Calculated properties

Si52N56H16 model of Si-rich a-SiN:H with 13% hydrogen content, reaction Si-Si + HCl → Si-Cl + H-Si of one molecule with one Si-Si bond, at one 2.43 Å bond picked for a low transition state, with the attacked Si bonded to 1 H, 2 N and 1 Si, and the leaving Si to 3 N and 1 Si at angles of 91°, 98° and 145° to the bond by r2SCAN on r2SCAN+rVV10 geometries (remark: not checked against measurements; the glass is a bond-switching model) → energy of the molecule beside the bond before it reacts (relative to the free gas and the empty glass) -0.12 eV
amorphous Na2Si2O5, reaction Si-O + HF → Si-F + H-O of one molecule with one Si-O bond, at one 1.67 Å bond picked as typical, with the attacked Si bonded to 4 O, and the leaving O to 2 Si at an angle of 128° to the bond by r2SCAN on r2SCAN+rVV10 geometries (remark: not checked against measurements; a learned potential made the glass; other bonds change too; the search is unsure in glasses with a metal) → energy of the molecule beside the bond before it reacts (relative to the free gas and the empty glass) -0.94 eV
amorphous SiOCN with 11% H (modelled as Si40O40N18C10H14), reaction Si-C + CH3OH → Si-OCH3 + H-C of one molecule with one Si-C bond, at one 1.88 Å bond picked as typical, with the attacked Si bonded to 2 O, 1 N and 1 C, and the leaving C to 2 H and 2 Si at angles of 106°, 106° and 129° to the bond by PBE0-D3(BJ) on r2SCAN+rVV10 geometries (remark: not checked against measurements; the glass is a bond-switching model) → energy of the molecule beside the bond before it reacts (relative to the free gas and the empty glass) 0.06 eV
amorphous ZnSnO3, reaction Sn-O + NH3 → Sn-NH2 + H-O of one molecule with one Sn-O bond, at one 1.96 Å bond picked for a low transition state, with the attacked Sn bonded to 5 O, and the leaving O to 1 Sn and 2 Zn at angles of 110° and 112° to the bond by r2SCAN+rVV10 (remark: not checked against measurements; a learned potential made the glass; other bonds change too; the search is unsure in glasses with a metal; includes a lasting rearrangement of the glass) → energy of the molecule beside the bond before it reacts (relative to the free gas and the empty glass) 0.46 eV
Zn2SiO4 (amorphous), reaction Zn-O + H2 → Zn-H + H-O of one molecule with one Zn-O bond, at a representative 2.07 Å Zn–O bond, with the attacked Zn coordinated by 5 O, and the leaving O by 1 Si and 3 Zn at 96°, 117° and 121° to that bond by r2SCAN on r2SCAN+rVV10 geometries (remark: not checked against measurements; a learned potential made the glass; the search is unsure in glasses with a metal) → energy of the molecule beside the bond before it reacts (relative to the free gas and the empty glass) 0.91 eV
MgSiO3 (amorphous), reaction Si-O + H2 → Si-H + H-O of one molecule with one Si-O bond, one site chosen for a low-lying TS, bond length 1.65 Å, attacked Si neighbors: 4 O, leaving O neighbors: 1 Si + 2 Mg, angles to the bond: 93°, 113° by r2SCAN on r2SCAN+rVV10 geometries (remark: not checked against measurements; a learned potential made the glass; the search is unsure in glasses with a metal) → energy of the molecule beside the bond before it reacts (relative to the free gas and the empty glass) 0.21 eV
Al3O3N (amorphous), reaction Al-N + NH3 → Al-NH2 + H-N of one molecule with one Al-N bond, for one 2.04 Å bond picked to give a low-energy transition state, where N bonded to 4 Al (at 107°, 110° and 112° to the bond) is displaced from Al bonded to 1 O and 3 N by r2SCAN on r2SCAN+rVV10 geometries (remark: not checked against measurements; a learned potential made the glass; other bonds change too; the search is unsure in glasses with a metal) → energy of the molecule beside the bond before it reacts (relative to the free gas and the empty glass) 1.36 eV
Ta3N5 (amorphous), reaction Ta-N + CH3OH → Ta-OCH3 + H-N of one molecule with one Ta-N bond, single 1.98 Å bond picked for low TS energy, attacked Ta 5-fold coordinated by N, leaving N 3-fold coordinated by Ta with its other bonds at 95° and 159° to this one by r2SCAN on r2SCAN+rVV10 geometries (remark: not checked against measurements; a learned potential made the glass; other bonds change too; the search is unsure in glasses with a metal) → energy of the molecule beside the bond before it reacts (relative to the free gas and the empty glass) 1.12 eV
SrTiO3 (amorphous), reaction Sr-O + H2 → Sr-H + H-O of one molecule with one Sr-O bond, at one 2.47 Å Sr–O bond chosen for a low-energy product, with the attacked Sr bonded to 8 O and the leaving O bonded to 1 Ti and 2 Sr at 102° and 117° to the bond by r2SCAN on r2SCAN+rVV10 geometries (remark: not checked against measurements; a learned potential made the glass; other bonds change too; the search is unsure in glasses with a metal) → energy of the molecule beside the bond before it reacts (relative to the free gas and the empty glass) 0.41 eV
Y2Si2O7 (amorphous), reaction Y-O + NH3 → Y-NH2 + H-O of one molecule with one Y-O bond, at a representative 2.3 Å Y–O bond, with the attacked Y coordinated by 7 O, and the leaving O by 1 Si and 3 Y at 98°, 105° and 129° to that bond by r2SCAN+rVV10 (remark: not checked against measurements; a learned potential made the glass; the search is unsure in glasses with a metal) → energy of the molecule beside the bond before it reacts (relative to the free gas and the empty glass) -0.15 eV
borosilicate glass with four B to 15 Si (modelled as Si30B8O72), reaction B-O + H2 → B-H + H-O of one molecule with one B-O bond, at one 1.36 Å bond picked as typical, with the attacked B bonded to 3 O, and the leaving O to 1 B and 1 Si at an angle of 125° to the bond by rev-vdW-DF2 on r2SCAN+rVV10 geometries (remark: not checked against measurements; the glass is a bond-switching model) → energy of the molecule beside the bond before it reacts (relative to the free gas and the empty glass) -0.15 eV
H12Si108 model of a-Si:H with 10% H, reaction Si-H + HBr → Si-Br + H2 of one molecule with one Si-H bond, at one representative 1.5 Å bond, attacked Si with bond lengths Si–H 1.50 Å and Si–Si 2.38, 2.39 and 2.41 Å, leaving H bonded to 1 Si by PBE0-D3(BJ) on r2SCAN+rVV10 geometries (remark: not checked against measurements; a learned potential made the glass; some cells of the glass have a lower form) → energy of the molecule beside the bond before it reacts (relative to the free gas and the empty glass) 0.84 eV
p-OSG (SiCOH) with 2 CH3 per 3 Si (cell composition Si27C18O45H54), reaction Si-CH3 + CH3OH → Si-OCH3 + CH4 of one molecule with one Si-CH3 bond, one bond selected for low ETS, r = 1.84 Å, θ(Si–C–X) = 111°/111°/112°, nearest neighbors of attacked Si: 3 O and 1 C, of leaving C: 3 H and 1 Si by rev-vdW-DF2 on r2SCAN+rVV10 geometries (remark: not checked against measurements; the glass is a bond-switching model) → energy of the molecule beside the bond before it reacts (relative to the free gas and the empty glass) -0.56 eV
amorphous LaAlO3, reaction Al-O + H2 → Al-H + H-O of one molecule with one Al-O bond, at one 1.81 Å bond picked as typical, with the attacked Al bonded to 5 O, and the leaving O to 2 Al and 1 La at angles of 114° and 125° to the bond by rev-vdW-DF2 on r2SCAN+rVV10 geometries (remark: not checked against measurements; a learned potential made the glass; other bonds change too; the search is unsure in glasses with a metal) → energy of the molecule beside the bond before it reacts (relative to the free gas and the empty glass) 0.96 eV
amorphous GeSe2, reaction Ge-Se + HF → Ge-F + H-Se of one molecule with one Ge-Se bond, at one 2.56 Å bond picked for a low transition state, with the attacked Ge bonded to 2 Se, and the leaving Se to 2 Ge at an angle of 111° to the bond by r2SCAN on r2SCAN+rVV10 geometries (remark: not checked against measurements; a learned potential made the glass) → energy of the molecule beside the bond before it reacts (relative to the free gas and the empty glass) -0.01 eV
methyl-terminated OSG (SiCOH) with Me/Si ≈ 0.33 (Si30C10O55H30 cell), reaction Si-O + HBr → Si-Br + H-O of one molecule with one Si-O bond, for one 1.65 Å Si–O bond selected for low transition-state energy, attacked Si coordinated by 3 O and 1 C, leaving O by 2 Si, Si–O–Si angle 122° by PBE0-D3(BJ) on r2SCAN+rVV10 geometries (remark: not checked against measurements; the glass is a bond-switching model) → energy of the molecule beside the bond before it reacts (relative to the free gas and the empty glass) -0.48 eV